First-principles data

| formula | space group | system | functional | remark | result | measured |
|---|---|---|---|---|---|---|
| B3Al2As5 (100) surface | C2, No. 5 | film 16.5 angstroms in thickness | DFT (PBEsol) | doubtful: it includes the strain energy of another functional's geometry | surface formation energy 1.46 J m⁻² | - |
| InAlO3 | R3c | - | DFT (PBE) | - | computed energy band gap 2.49 eV | - |
| zinc blende GaN (110) surface | F-43m, No. 216 | film 4.9 angstroms in thickness | HSE06@PBE | - | EA 4.04 eV | GaN (P63mc): electron affinity = 4.1 eV |
| Al2CS (11-20) surface | R3m, No. 160 | film 6.9 angstroms in thickness | HSEsol | - | EA 3.52 eV | - |
| chalcopyrite AgGaS2 | I-42d | (110) surface, 10.2 Å film | HSE06+D3(BJ)-ATM | - | EA 4.03 eV | - |
| Cu2Ni (010) surface | Immm, No. 71 | film 7.0 angstroms in thickness | r2SCAN meta-GGA | - | near-Fermi-level density of states (DOS, window half-width ≈ 0.2 eV) 0.787 states/eV per atom | - |
| CuAgCo | P3m1, No. 156 | Mn replacing Co (Mn_Co), x_Mn = 25% | DFT (PBEsol) | not the ground state | unit-cell edge length a 2.651 Å; lattice parameter c 6.497 Å; average nearest-neighbor distance at the 12-coordinate dopant site 2.645 Å; per-atom volume change ΔV/V_0 1.565 % | - |
| VSiC2 | P3m1 | - | DFT (PBEsol) | - | unit-cell edge length a 3.105 Å; lattice parameter c 10.33 Å | - |
| 1T-HfS2 | - | 2D sheet, number of layers: 1 | optB86b-vdW | - | harmonic average of the effective mass of holes over crystal directions 0.252 m_e | - |
| TiHfSi2 (010) surface | Pmc21, No. 26 | film 15.3 angstroms in thickness | DFT (PBEsol) | - | surface formation energy 2.62 J m⁻² | - |
| PtSnS4 | P2/m, No. 10 | 2D sheet, number of layers: 1 | DFT-LDA | - | EA 5.14 eV | - |
| Ga2AlP3 | P3m1 | neutral Ga vacancy (site 1 of 2), 24-atom cell | DFT-LDA | doubtful | net magnetic moment of the simulation cell (spin only) 0.000 μ_B; maximum spin magnetic moment on a single atom 0.000 μ_B | - |